{"formula": "BeCdO2", "sg": "I-42d, No. 122", "xc": "SOGGA", "atomic volume [Å^3/atom]": 10}
{"formula": "HfTaTi2N4", "sg": "Pmm2, No. 25", "xc": "PBEsol", "ρ(300 K) [uOhm cm]": 22}